| Formula | Space group | Functional | Remark | Intrinsic Seebeck coefficient along the least conductive principal axis at 300 K [μV/K] | Intrinsic Seebeck coefficient along the least conductive principal axis at 600 K [μV/K] | Intrinsic Seebeck coefficient along the least conductive principal axis at 900 K [μV/K] |
|---|---|---|---|---|---|---|
| Hf2ZrNiPd3As4 | Pm, No. 6 | r2SCAN + spin-orbit coupling | The undoped crystal's own electrons and holes change the coefficient by 10 μV/K or more up to 10²⁰ per cm³ at 300 K, up to 10²¹ at 600 K and up to 10²¹ at 900 K, and the second set's often at heavier doping and lower temperature too. Those values, of which some even have their sign reversed, hang on the overlap, and on giving electrons and holes the same relaxation time. r2SCAN can close a real gap. HSE06 gives these bands no gap | 24 | 21 | -9 |